First-principles data

compound & symmetry & case & theory & remark & highest phonon wavenumber at q = 0 (without LO–TO splitting) [cm-1] \\
\hline
CoIn & Pm-3m & - & DFT (LDA) & without LO-TO splitting & 214 \\
GaCa3O & Pm-3m & +1.6% biaxial strain in the (001) plane & DFT (PBEsol) & doubtful: the k-mesh, or the interpolation on it, may be too coarse; without LO-TO splitting & 330 \\